Crystal	Theory	Remark	Result
TaNi2(110) [I4/mmm]/InSbS3(001) [Pnma]	r2SCAN+rVV10 with HSE06 band edges	this method failed a lab check: a barrier's change between two metals on one substrate	electron injection barrier 0.249 eV; hole injection barrier 1.90 eV
Na(100) [Im-3m]/Cu3Ge(021) [Pmmn] interface, fit 3	r2SCAN+rVV10	-	ideal work of separation 1.25 J/m²; shortest interatomic distance across the interface 2.67 Å; contact potential difference V_CPD -2.03 eV